Simulation summary

- tetragonal Hf2Zr4Ni3Pt3Ge6 (P-4m2): GGA-PBEsol theoretical band gap 0.45 eV
- vacancy-ordered double perovskite rubidium hexaiodoplatinate: SevenNet-0+D3(BJ) (machine-learned potential) formation energy -1.12 eV/atom
- orthorhombic Ba3Al2Si2 (Immm): PBE+D3(BJ) density of states within about 0.2 eV of the Fermi level 0.516 states/eV per atom
- Bi2Br2ClI3, sheet: revPBE+D3(BJ) (remark: doubtful) ionization potential 6.73 eV
- monoclinic TiGe3Si2N8 (Pm), sulfur on the nitrogen site (site 2 of 8), 1 out of 24: PBE+rVV10L net spin moment of the cell 0.996 μB, largest spin moment on one atom 0.407 μB
- rhombohedral ordered In0.5Ga0.5Se (R3m): PET-OMAD-S+D3(BJ) (machine-learned potential) bulk modulus 36 GPa
- Fe2CoNi (Pmmm), (110) surface, 7.9 Å film: LDA mean distance to the nearest neighbour 2.394 Å, distance between the film's outermost nuclei 5.953 Å, shortest distance between two atoms 2.383 Å
- cubic Na2CdPb (F-43m), tin on the cadmium site, 1 out of 8: SevenNet-l3i5 (machine-learned potential) substitution energy -0.05 eV
- cadmium sulfide, (11-20) film, slab thickness of about 8 Å: HSE03 theoretical band gap 2.62 eV
- ZrTiAs2 (P-6m2): GGA-PBEsol lattice constant a 3.696 Å, lattice constant c 12.38 Å
- tetragonal GdCuAl3 (I4mm): GGA-PBEsol formation energy -0.46 eV/atom
- cubic ordered MgTe0.25Se0.75 (P-43m), chlorine on the selenium site, 1 out of 12: TPSS (remark: doubtful: it includes the strain energy of another functional's geometry) substitution energy 1.22 eV
- rhombohedral ZrTa4C5 (R-3m): GGA-PBEsol density of states within about 0.4 eV of the Fermi level 0.272 states/eV per atom
- monoclinic Hf3S4Se2 (C2/m), sheet, 1-layer: PBE+D3(BJ) formation energy -1.48 eV/atom
- Sn3SiO8 (Immm), neutral O vacancy (next to 1 Si), 36-atom cell, from the pure elements: GGA-PBEsol formation energy 3.90 eV
- trigonal Cd2HgS2Te (P3m1): Stillinger-Weber (force field) elastic constant C44 24.50 GPa, Poisson's ratio (Hill average) 0.298, longitudinal speed of sound in a polycrystal 3.787 km/s, transverse speed of sound in a polycrystal 2.030 km/s, elastic Debye temperature 223.2 K